First-principles data

[r2SCAN+rVV10] (112̄0) ordered GaSn₀.₅Ge₀.₅Te surface in R3m, No. 160: surface energy = 0.7 J/m2
[r2SCAN+U+rVV10] (001) ScNi₂NaO₆ surface in Cc, No. 9, non-spin-polarized: surface energy = 0.5 J/m2
[r2SCAN+rVV10] (213) MnGeSb₂ surface in I4̄2d, No. 122 (remark: may be polar): surface energy = 0.8 J/m2
[r2SCAN] BeB10C4 in C2, (20-1) surface: surface energy = 2.0 J/m2
[LDA] (101̄0) Sn₁₃Au₄Pd₁₁IrSb₃ surface in P3m1, No. 156: surface energy = 1.1 J/m2
[r2SCAN] (202̄3) W₃Al₄N₈ surface in P6₃/mmc, No. 194: surface energy = 2.2 J/m2
[r2SCAN+rVV10] Cs2AuH2 in Cmce, (401) surface: surface energy = 0.2 J/m2
[r2SCAN] L12 PtAu3 in Pm-3m, (211) surface: surface energy = 1.2 J/m2
[r2SCAN] (100) CuNdO₃ surface in Pbcm, No. 57: surface energy = 1.0 J/m2
[r2SCAN+rVV10] (110) Be₃ZnCd₄S₈ surface in Pc, No. 7: surface energy = 0.7 J/m2
[r2SCAN] IrB (iridium monoboride) in P6̄m2, No. 187, (213̄0) surface plane: surface energy = 2.2 J/m2
[r2SCAN] (112̄) BiSc₃B₄O₁₂ surface in C2/c, No. 15: surface energy = 1.0 J/m2
[r2SCAN] (101̄7) V₃NiO₆ surface in R3, No. 146: surface energy = 1.3 J/m2
[r2SCAN] (213̄1) Bi₂AuPd₃Sb₆ surface in R3̄, No. 148: surface energy = 0.7 J/m2
[r2SCAN] (001) MoNb₂CN₂ surface in Amm2, No. 38: surface energy = 3.1 J/m2
[r2SCAN] (213̄4) CuPdY₃ surface in R3, No. 146: surface energy = 1.1 J/m2
[r2SCAN] (123̄2) Nb₃Ta₄C₆ surface in R3, No. 146: surface energy = 1.9 J/m2
[PBEsol] (201̄) In₂Ni₂La surface in C2/m, No. 12, non-spin-polarized: surface energy = 1.2 J/m2
[r2SCAN] (001) MgSb₂S₄ surface in Pnma, No. 62: surface energy = 0.2 J/m2
[r2SCAN] (311) ZrOs₂Si surface in Fm3̄m, No. 225: surface energy = 2.3 J/m2
[r2SCAN+rVV10] (101̄1) CuSr₄Li₃As₄ surface in P6₃/mmc, No. 194: surface energy = 0.9 J/m2
[r2SCAN] (112̄3) IrRu₃Y₂ surface in R3̄m, No. 166: surface energy = 2.1 J/m2
[r2SCAN] Zr2W3Re in P63/mmc, (10-12) surface: surface energy = 3.1 J/m2
[r2SCAN] (101̄1) SrBa₂TeO₆ surface in R3̄, No. 148: surface energy = 1.1 J/m2